First-principles data

Task: estimate the PW91 result for the (101) surface of L10 AuAg (P4/mmm) (14.4 Å film).
Answer: E_vac − E_F 4.91 eV

Q: What does r2SCAN meta-GGA give for the (100) surface of LaNi2Ge2 (I4/mmm) (8.3 Å film)?
A: The E_vac − E_F is 3.96 eV.

Q: What does DFT (PBE) give for the (100) CaNiGeH surface (#129) (5.9 Å film)?
A: The E_vac − E_F is 3.24 eV.

Q: What does DFT (PBEsol) give for the (100) surface of TaZrCu (I4mm) (5.8 Å film)?
A: The E_vac − E_F is 4.18 eV.

Task: estimate the DFT (PBEsol) result for the (11-20) facet of titanium chromium carbide TiCrC2 (#166) (8.8 Å film) (remark: doubtful).
Answer: E_vac − E_F 4.46 eV

Task: estimate the DFT (PBEsol) result for the (001) facet of palladium nickel germanide PdNiGe (#129) (12.6 Å film).
Answer: E_vac − E_F 4.47 eV

Q: What does r2SCAN meta-GGA give for the (110) intermetallic AuCuAl4 surface (#67) (4.4 Å film)?
A: The E_vac − E_F is 4.66 eV.

Q: What does HSE06 hybrid DFT give for a thin film exposing the (001) face of yttrium sulfide YS (about 11 Å thick, with Sc for the outermost Y) (remark: doubtful: this k-mesh is coarse for a metal)?
A: The E_vac − E_F is 2.57 eV.

Task: estimate the DFT-LDA result for the (10-10) NbSiC2 surface (#186) (5.5 Å film).
Answer: E_vac − E_F 4.22 eV

Task: estimate the PW91 result for the (001) surface of FeAsS (P21/c) (10.5 Å film) (remark: doubtful).
Answer: E_vac − E_F 4.77 eV

Q: What does PW91 give for a thin film exposing the (010) face of intermetallic PtZnGa8 (about 12 Å thick (on the ordered crystal's own axes), with Si for the outermost Ga)?
A: The E_vac − E_F is 4.54 eV.

Task: estimate the DFT (PBE) result for the (11-20) surface of CoNiAs2 (P-3m1) (5.4 Å film).
Answer: E_vac − E_F 4.87 eV